Formula & Symmetry & Theory & Remark & Lowest zone-center optical phonon frequency (negative if imaginary) [cm^-1] \\
\hline
CuSnO3 & R-3 & MACE-MPA-0 (machine-learned potential) & not the ground state & 109.0 \\
Al6Cu2Ru & I4/mmm & MACE-MPA-0 (machine-learned potential) & - & 100.1 \\